{"formula": "(1 0 0) Co1 Si1 Ta4 surface", "sg": "I422", "case": "thickness t = 9.2 Å", "xc": "r²SCAN", "electronic density of states near the Fermi level (within about 0.2 eV) [states/eV per atom]": 0.784}
{"formula": "As1 Nb1 P2 Ta2", "case": "(010) slab, ~15 Å thick ({10-10} of the parent hexagonal lattice), outermost Ta replaced by W", "xc": "r²SCAN", "electronic density of states near the Fermi level (within about 0.2 eV) [states/eV per atom]": 0.473}
{"formula": "Sc4Co2Au", "case": "(0001) film, about 14 Å thick (on the ordered crystal's own axes), with Ti for the outermost Sc", "xc": "MS1", "remark": "doubtful: the run may have ended in a false, metastable or unconverged electronic or spin state", "electronic density of states near the Fermi level (within about 0.2 eV) [states/eV per atom]": 0.714, "near-E_F spin polarization [%]": 10.50, "maximum site-projected spin moment [μ_B]": 1.575}
{"formula": "(1 0 0) Bi2 Cu1 O4 surface", "sg": "I4/mmm", "case": "thickness t = 9.8 Å", "xc": "GGA-PBEsol", "electronic density of states near the Fermi level (within about 0.2 eV) [states/eV per atom]": 0.316}
{"formula": "Bi1 Hf1 Mg1", "case": "(100) slab, ~11 Å thick ({110} of the parent tetragonal lattice), outermost Mg replaced by Hg", "xc": "BLYP", "electronic density of states near the Fermi level (within about 0.2 eV) [states/eV per atom]": 0.397}
{"formula": "(101̄0) Ba1 Rh2 Sn1 surface", "sg": "P6₃/mmc", "case": "thickness t = 11.8 Å", "xc": "BLYP", "electronic density of states near the Fermi level (within about 0.2 eV) [states/eV per atom]": 0.781}
{"formula": "As2 In5 N2 P1", "sg": "R3m", "xc": "DFT-LDA", "electronic density of states near the Fermi level (within about 0.2 eV) [states/eV per atom]": 0.088}
{"formula": "HfMn2P2", "sg": "I4/mmm", "xc": "PBEsol+SOC", "electronic density of states near the Fermi level (within about 0.2 eV) [states/eV per atom]": 0.691}
{"formula": "(0 1 0) Ba1 Rh2 Si2 surface", "sg": "P2₁/c", "case": "thickness t = 10.0 Å", "xc": "GGA-PBEsol", "electronic density of states near the Fermi level (within about 0.2 eV) [states/eV per atom]": 0.486}
{"formula": "(0 0 1) C1 In2 Ti4 surface", "sg": "I4₁/amd", "case": "thickness t = 19.1 Å", "xc": "HSE12s", "electronic density of states near the Fermi level (within about 0.2 eV) [states/eV per atom]": 0.733}
{"formula": "(101̄0) Hf1 Ru3 Zr2 surface", "sg": "P3̄m1", "case": "thickness t = 7.9 Å", "xc": "WC", "electronic density of states near the Fermi level (within about 0.2 eV) [states/eV per atom]": 0.570}
{"formula": "Mg4IrPtSi2", "sg": "P-6m2", "case": "(11-20) surface, 6.3 Å film", "xc": "rMS-RPBEl", "electronic density of states near the Fermi level (within about 0.2 eV) [states/eV per atom]": 0.440}